Calculated properties

## amorphous SiO2 with 4.1 OH per nm², butanal adsorbed, 1.45 nm² cell, gas at 10 Pa
transition-state theory on HSE06-D3(BJ)//r²SCAN+rVV10 results
remark: not checked against measurements; one patch of a glass that a learned potential made; the slab has a lower form
log10 of the equilibrium site occupancy (fraction of sites) by the intact molecule at 250 °C, neglecting reactions: -2.7